transition-state theory on HSE06-D3(BJ)//r2SCAN+rVV10 predicts that the reaction O-AlMe2* + NH2 → O-AlMe(CH2)* + NH3 (hydrogen abstraction by a radical; following O-H* + AlMe3 → O-AlMe2* + CH4; the grafted Al is bonded to one O and one OH of the surface) on α-cristobalite SiO2(101) with 4.9 single silanols per nm² (1.63 nm² cell) (remark: not checked against measurements; depends by tenths of an eV on whether the radical is hydrogen-bonded; depends on whether the radical takes a hydrogen bond) has a log10 of the rate constant of crossing the barrier in s⁻¹ (from the adsorbed state, 300 °C) of 10.9 and a log10 of the rate constant of crossing the barrier in s⁻¹ (from the adsorbed state, 400 °C) of 11.0.
LAK on r2SCAN geometries predicts that a Ga atom (bonded to 5 O at 1.84 to 2.13 Å) in low-density a-InGaZnO4 (ρ = 5.24 g/cm³) (defect-free quenched configuration #5) (remark: such values missed their lab check; a learned potential made the glass) has a quadrupole coupling C_Q of ⁷¹Ga of 11.9 MHz.